According to optB88-vdW//rev-vdW-DF2, the reaction Al(CH2CHCH2)* → Al* + CH2CHCH2* on Al/Ni-terminated NiAl(110) (remark: the same calculation in rev-vdW-DF2 missed its lab check; the saddle has no imaginary mode on a rigid slab) has an ETS − EIS, with the adsorbed reactant as initial state of 1.22 eV.

According to DFT-r2SCAN, Ti at an interstitial site (Ti_i) in m-HfO2 (overall spin moment 0 μB when the defect charge is 0, 1 μB when it is -1) (remark: the spin is unsure; a lower electronic state was found; from an extrapolated curve; such barriers missed their lab check, and real ones can be far lower) has a Marcus electron-capture barrier, q = 0 of 0.10 eV.